- TmAcNpO6 in P-31c: r²SCAN (remark: 4f levels left out) formation energy per atom including spin-orbit coupling -3.582 eV atom⁻¹